AgK$_{2}$Sb (Cmcm, orthorhombic), uniaxial [100] strain of -2.25%, laterally clamped by r2SCAN → static dielectric constant 10.5
LiRh2Ge (Immm) by PBEsol+DMFT → largest lasting moment of a d shell in the paramagnet 0.050 μB, largest instantaneous moment of a d shell 1.143 μB, mass enhancement of the quasiparticles 1.109
triclinic H2AlCl5 (#1) by rVV10 → volume 22.5 Å³/atom
NaK$_{2}$PO$_{4}$ (I$\bar{4}$, tetragonal), at the lattice parameters of K$_{2}$NaSbO$_{4}$ by RS-DDH → theoretical band gap 7.21 eV